Computed values

With HSE06 on r2SCAN geometries, we obtain for a Zn atom (bonded to 4 O; 3.14 Å from the defect) at an O vacancy holding one H (charge +1; as H on metal; the missing O was bonded to 4 Zn; nearest metals Zn at 1.8 Å, Zn at 1.9 Å, Zn at 2.6 Å, Zn at 2.7 Å and Zn at 3.1 Å) in a-GaZnO (Ga:Zn = 1:5) (remark: such values missed their lab check; a learned potential made the glass) a ⁶⁷Zn quadrupole coupling constant (C_Q) of 29.2 MHz.